Calculated properties

Crystal & System & Method & Remark & Result \\
\hline
an isolated pair of neutral Co and Br atoms & lowest electronic state found, relative to the separate atoms & scalar-relativistic Hartree-Fock & not checked against measurements & interaction energy at a separation of 0.25 Å 9725.1 eV; interaction energy at a separation of 0.3 Å 6413.2 eV; interaction energy at a separation of 0.35 Å 4286.6 eV; interaction energy at a separation of 0.4 Å 2917.8 eV; interaction energy at a separation of 0.45 Å 2065.5 eV; interaction energy at a separation of 0.5 Å 1515.6 eV \\
ruthenium–tungsten neutral-atom pair in isolation & lowest electronic state found, relative to the separate atoms & scalar-relativistic MP2 & not checked against measurements; lacks spin-orbit coupling, which matters here; far from CCSD(T), as second order isn't enough & interaction energy at a separation of 1.4 Å 19.78 eV; interaction energy at a separation of 1.5 Å 6.996 eV; interaction energy at a separation of 1.6 Å -0.894 eV; interaction energy at a separation of 1.8 Å -5.664 eV \\
an isolated pair of neutral V and Ga atoms & lowest electronic state found, relative to the separate atoms & scalar-relativistic PBE0 & not checked against measurements & interaction energy at a separation of 2 Å -0.097 eV; interaction energy at a separation of 2.2 Å -1.039 eV \\
free pair of neutral bismuth atoms & lowest electronic state found, relative to the separate atoms & scalar-relativistic r2SCAN & not checked against measurements; lacks spin-orbit coupling, which matters here & interaction energy at a separation of 1.2 Å 194.6 eV; interaction energy at a separation of 1.3 Å 127.4 eV; interaction energy at a separation of 1.4 Å 84.06 eV; interaction energy at a separation of 1.5 Å 55.67 eV; interaction energy at a separation of 1.6 Å 36.74 eV; interaction energy at a separation of 1.8 Å 15.19 eV \\
calcium–strontium neutral-atom pair in isolation & lowest electronic state found, relative to the separate atoms & scalar-relativistic MP2 & not checked against measurements & interaction energy at a separation of 2.6 Å 2.892 eV; interaction energy at a separation of 2.8 Å 2.173 eV; interaction energy at a separation of 3 Å 1.380 eV; interaction energy at a separation of 3.25 Å 0.713 eV; interaction energy at a separation of 3.5 Å 0.311 eV; interaction energy at a separation of 3.75 Å 0.084 eV \\
tungsten–platinum neutral-atom pair in isolation & lowest electronic state found, relative to the separate atoms & scalar-relativistic ωB97M-V & not checked against measurements & interaction energy at a separation of 1 Å 297.1 eV \\
neon–zirconium neutral-atom pair in isolation & lowest electronic state found, relative to the separate atoms & scalar-relativistic Hartree-Fock & not checked against measurements & interaction energy at a separation of 1.8 Å 3.041 eV; interaction energy at a separation of 2 Å 1.473 eV; interaction energy at a separation of 2.2 Å 0.738 eV; interaction energy at a separation of 2.4 Å 0.415 eV; interaction energy at a separation of 2.6 Å 0.262 eV; interaction energy at a separation of 2.8 Å 0.179 eV \\
argon–vanadium neutral-atom pair in isolation & lowest electronic state found, relative to the separate atoms & scalar-relativistic r2SCAN & not checked against measurements; r2SCAN's free V atom has a configuration that isn't the lowest in CCSD(T) & interaction energy at a separation of 1.4 Å 17.34 eV; interaction energy at a separation of 1.5 Å 11.71 eV; interaction energy at a separation of 1.6 Å 7.813 eV; interaction energy at a separation of 1.8 Å 3.348 eV; interaction energy at a separation of 2 Å 1.365 eV; interaction energy at a separation of 2.2 Å 0.535 eV \\